{"compound": "bixbyite In2O3", "space_group": "Ia-3, #206", "system": "Na replacing In, charge -1, spin 1/2, on the In site with 6 O at a mean 2.18 Å, about C1 symmetry, nucleus: In with 6 O at 2.12 to 2.22 Å, 2.16 Å from the atom with the most spin", "method": "HSE06", "remark": "this charge is never the stable one; the isotropic part lacks core polarization", "indium-115 isotropic HFC constant [MHz]": -108, "b(¹¹⁵In) (A∥ = a + 2b) [MHz]": -2.32}
{"compound": "GaInO4Zn", "space_group": "P2/m, #10", "system": "Li replacing Zn next to F replacing O, Ga and Zn ordered in rows, charge +1, spin 1/2, on the O site with 3 In and 1 Zn at a mean 2.12 Å, about Cs symmetry, nucleus: In with 6 O at 2.14 to 2.24 Å, 4.58 Å from the atom with the most spin, mean of 2 alike", "method": "HSE06", "remark": "the isotropic part lacks core polarization", "indium-115 isotropic HFC constant [MHz]": -16.3, "b(¹¹⁵In) (A∥ = a + 2b) [MHz]": 0.42}